First-principles data

At the HSE06 level, Cu substituting for Mg in MgTa2O6 (P42/mnm) (1 in 4) shows a calculated HOMO-LUMO gap of 3.311 eV, a total spin magnetic moment of the cell of 1 Bohr magnetons and a largest local magnetic moment (spin contribution) of 0.783 Bohr magnetons.

At the WC level, the (100) surface of V4Pd (Fmmm) (9.2 Å film) (remark: doubtful: it includes the strain energy of another functional's geometry) shows a surface formation energy of 2.71 J m-2.

At the TM level, a Ta4Pt(100) slab (I4/m) (10.6 Å thick film) (remark: doubtful: it includes the strain energy of another functional's geometry) shows a surface formation energy of 2.96 J m-2.

At the HSE12s level, Mo4Cr2S4AsSe7 (Pm) (close pair) (remark: doubtful) shows a total spin magnetic moment of the cell of 8 Bohr magnetons.

At the r2SCAN level, a Mn_Cr center in Ta3Nb2CrC6 (P3m1) (1 out of 4) shows a length of lattice vector a of 3.149 Å, a cell parameter along the c axis of 15.15 Å, a ⟨d⟩ from the doped site to its 6 NNs of 2.144 Å and a ΔV/V (per-atom volumes) of -0.107 %.

According to HSE06, a Sc3TaNb2C6(010) slab (C2/m) (14.3 Å thick film) has a work function of 3.78 eV.

According to LDA, a Ta_Mo center in K3MoO3F3 (R3) (25% Ta-doped) has a total spin magnetic moment of the cell of 1 Bohr magnetons and a largest local magnetic moment (spin contribution) of 0.201 Bohr magnetons.

At the r2SCAN level, a neutral V_Rh center in FeRhPdZn (F-43m) (32-atom supercell, elemental reference states) shows a ΔE_f of 1.53 eV.

According to r²SCAN+rVV10, a HfSbTe(100) slab (Immm) (5.8 Å thick film) has a work function of 4.01 eV.

According to PBEsol, a Ga_In center (4-fold site) in MgMnIn4S8 (R3m) (1 out of 8) (remark: not the ground state) has a density of states within about 0.4 eV of the Fermi energy of 0.127 states/eV per atom, a DOS spin polarization near E_F of 66.35 %, a total spin magnetic moment of the cell of 9.855 Bohr magnetons and a largest local magnetic moment (spin contribution) of 4.234 Bohr magnetons.

According to r²SCAN-L, a neutral Ge vacancy in Pd5InGe (P4/mmm) (28-atom cell) has a density of states within about 0.4 eV of the Fermi energy of 0.514 states/eV per atom.

According to HSE06, a neutral H_i center in CoNi3Ge2Si2 (Amm2) (32-atom supercell, elemental reference states) (remark: doubtful: it includes the strain energy of another functional's geometry) has a ΔE_f of 0.70 eV.

At the PBEsol level, LaRh6Ge3As (P-6m2) shows a density of states within about 0.4 eV of the Fermi energy of 0.397 states/eV per atom.

At the PET-OMat-S (machine-learned potential) level, Ti2In (I4/mmm) shows a bulk elastic modulus of 103 GPa.

At the r2SCAN level, a neutral Ti vacancy (next to 8 Ti) in Ti5Nb2Au (I4/mmm) (32-atom cell, from the pure elements) shows a ΔE_f of 1.34 eV.

At the PBEsol level, a Sn_Ga center in Sc2GaAl2N5 (R-3m) (1 out of 4) shows a substitutional energy of 1.88 eV.

According to HSE06, a Na_Ca center in CaRuNiSi2 (I-4m2) (1 out of 5) has a density of states within about 0.4 eV of the Fermi energy of 0.281 states/eV per atom.

At the r2SCAN level, Li6Zn5Sn (Immm) shows an atomic volume of 15.2 Å^3/atom.

At the PBEsol level, a neutral V_Cr center in Ti3Cr2C2N3 (R-3m) (40-atom supercell, elemental reference states) shows a ΔE_f of 2.41 eV.

According to LDA, an InCrO2(11-20) slab (R-3m) (6.0 Å thick film) (remark: doubtful: it includes the strain energy of another functional's geometry) has a surface formation energy of 1.65 J m-2.

At the r2SCAN level, a Ni5Ge(010) slab (Cmmm) (10.4 Å thick film) shows a density of states within about 0.2 eV of the Fermi energy of 0.880 states/eV per atom, a DOS spin polarization near E_F of -59.56 % and a largest local magnetic moment (spin contribution) of 0.465 Bohr magnetons.

According to PBEsol, an Ag_Cu center in TiCuAl (I4mm) (1 out of 9) has a substitutional energy of 0.46 eV.

According to PET-OMat-S (machine-learned potential), a Mg4Zn3(0001) slab (P6_3/m) (9.2 Å thick film) has a surface formation energy of 0.52 J m-2.

According to PBEsol, BaZrWN4 (P2_1/m) (remark: without LO-TO splitting) has a highest-frequency Γ mode without LO–TO splitting of 960 cm^-1.